Simulation summary

Task: estimate the HSE06 result for a Ge dangling bond (backed by three O) with added H near the interface of GeO2 on Ge(110) (2.0 Å into the amorphous GeO2 from interface 2) (remark: one site in one model; a lower structure may be missing; its rebonding leaves an atom further out short of a bond; not checked against measurements).
Answer: E_b,H (positive if bound) w.r.t. interstitial H 5.6 Å into amorphous GeO₂ at E_F = E_C(Ge) 1.60 eV